Computed values

HSE06+D3(BJ) gives 1T-titanium(IV) sulfide a calculated width of the largest electronic gap close to E_F of 0.466 eV and a calculated energy of the lowest unoccupied state relative to the highest occupied state of 0.466 eV. Experimentally, it has an optical gap of 0.7 eV (C6 (CdI2 type), 298 K, near-stoichiometric, slightly Ti-rich). PET-MAD-S 1.6 (machine-learned potential) predicts that Ba3In2Sn3 (space group Cmcm) has a heat of formation of -0.72 eV/atom. r²SCAN predicts that the (010) face of Sc₅S₆ (space group C2/m, No. 12) (film thickness 16.3 Å) has a surface formation energy of 1.55 J m-2. rev-vdW-DF2 predicts that Ni₅AlSe₂ (space group I4/mmm, No. 139) has an electronic DOS in a window of about ±0.4 eV centered on the Fermi energy of 0.579 states/eV per atom. r²SCAN predicts that Y₆Ir₃CoNi₂Zn₃ (space group Imm2, No. 44) has a ρ_calc of 8.561 g/cm3, a mean nearest-neighbor separation of 2.638 angstrom, an a of 8.259 angstrom, a unit-cell parameter b of 12.47 angstrom, a c-axis lattice parameter of 5.586 angstrom and an average distance between Co and its 10 nearest neighbours of 2.819 angstrom. r2SCAN+SOC predicts that the (11-20) face of Cd₂Zn₂S₃Te (space group R3m, No. 160) (film thickness 8.1 Å) (remark: doubtful: it includes the strain energy of another functional's geometry) has a surface formation energy of 0.21 J m-2. HSE gives the (100) face of SrO₂ (strontium peroxide) (space group Immm, No. 71) (film thickness 18.9 Å) a valence band maximum below the vacuum level of 4.21 eV. HSE predicts that HfZr₂MoC₄ (space group R3m, No. 160) has an electronic DOS in a window of about ±0.4 eV centered on the Fermi energy of 0.169 states/eV per atom. EV93 predicts that the (010) surface of SbAlTe3 (space group P21/m) (6.1 Å film) has an electron affinity (EA) of 3.96 eV. v2-sregTM gives the (0001) face of rhombohedral trinickel diselenide (space group R32, No. 155) (film thickness 9.5 Å) a WF of 5.26 eV. PET-OMat-S (machine-learned potential) predicts that Mo₄CoGaSe₅S₃ (space group Cm, No. 8) has a polycrystalline shear modulus in the Voigt-Reuss-Hill approximation of 36.69 GPa, an aggregate Young's modulus Y (VRH) of 98.55 GPa, a Γ-point frequency of the computational cell's topmost phonon branch of 514.6 cm-1, an excess enthalpy over a mechanical mixture of F-43m Mo₄CoGaS₈ and F-43m Mo₄CoGaSe₈ of 39.98 meV/atom, a Voigt-Reuss-Hill Poisson ratio ν_VRH of 0.343 and a longitudinal sound speed in the polycrystalline material of 4.990 km/s. HSE gives the (11-20) face of In₃AlAs₂Sb₂ (space group P3m1, No. 156) (film thickness 4.4 Å) a valence band maximum below the vacuum level of 5.65 eV. mBEEF gives Ba₂Mg₄InGa₃ (space group P-4m2, No. 115) an electronic DOS in a window of about ±0.4 eV centered on the Fermi energy of 0.607 states/eV per atom. SCAN predicts that Cs₄RhO₄ (space group C2/m, No. 12) (remark: doubtful: it includes the strain energy of another functional's geometry) has a heat of formation of -1.34 eV/atom. r2SCAN+D3(BJ)-ATM gives the neutral V(Zn) defect (site 1 of 5) in HgZn₅Se₆ (space group P1, No. 1) (supercell size: 24 atoms) a calculated width of the largest electronic gap close to E_F of 1.404 eV and a calculated energy of the lowest unoccupied state relative to the highest occupied state of 0.000 eV. HSE gives the neutral V(Ge) defect (site 3 of 3) in IrGe₂ (space group C2/m, No. 12) (supercell size: 36 atoms) an electronic DOS in a window of about ±0.4 eV centered on the Fermi energy of 0.314 states/eV per atom.